r2SCAN+rVV10 gives a surface Ta atom (bonded to 10 Ta, and to N of the adsorbate; 0.2 Å above the adsorbate-free surface's top heavy atom; one of 2 alike) beside reacted N2O (split into N2 (on Ta) and O (on Ta)) on bare Ta(110) surface (coverage 0.81 per nm²) (remark: other products may be lower) a shortest Ta–Ta bond of 2.81 Å, a longest Ta–Ta bond of 3.41 Å and a substrate–adsorbate bond distance d(Ta–N) of 2.11 Å.